First-principles data

formula	space group	functional	net magnetization [μB/atom]
CuScSe2	P3m1	r2SCAN meta-GGA	0.00
Ac2GaRu	Pmmn	r2SCAN+rVV10	0.00
SnNbS2	P63/mmc	DFT (PBE)	0.00
BaBiY	I4/mmm	DFT (PBE)	0.27
CeCsTe4	P4/nbm	r2SCAN+rVV10	0.00
Ba2FeMnO6	Amm2	r2SCAN+U	0.00
NaReN2	P63/mmc	r2SCAN meta-GGA	0.00
BaPtAu	P63/mmc	r2SCAN+rVV10	0.00